First-principles data

Crystal, Space group, Functional, Remark, Conduction-band effective mass [m₀]
monoclinic GaAlSb₂ (gallium aluminum antimonide), P2₁/m, r2SCAN meta-GGA, -, 0.19
tetragonal La₂NbAsO₈, I4̄m2, HISS, -, 1.41
KTlPbI4, Cm, DFT (PBEsol), -, 0.36
tetragonal AgZnAsSe₄, I4̄, r2SCAN meta-GGA, -, 0.17
rhombohedral Cs₃AuC₄N₄, R3c, r2SCAN+SOC, -, 2.04
cubic intermetallic BaSrSn, F4̄3m, DFT (PBEsol), doubtful: the gap is so narrow that the bands may be inverted, 1.06
cubic K₂TaBiO₆ (potassium tantalum bismuth oxide), Fm3̄m, r2SCAN meta-GGA, -, 0.27
orthorhombic CsCdCuSe₂ (cesium cadmium copper selenide), Cmme, r2SCAN meta-GGA, -, 0.29
monoclinic CsHF, C2/m, DFT (PBEsol), doubtful, 0.76
half-Heusler TiIrSb, F-43m, DFT (PBEsol), doubtful: two programs disagree under PBEsol, 0.63
monoclinic YScN₂ (yttrium scandium nitride), C2/m, r2SCAN meta-GGA, doubtful, 0.23
rhombohedral BaMgTl₂Cl₆ (barium magnesium thallium chloride), R3̄, DFT (PBEsol), -, 0.81
ScSbS2F2, Pmn21, DFT-LDA, -, 1.21
orthorhombic HgAs₂ (mercury arsenide), Pna2₁, AM05, -, 0.15
orthorhombic CaHP, Pnma, r2SCAN+D4, doubtful, 0.49
CsK2LiCl4, Cmmm, r2SCAN meta-GGA, -, 0.47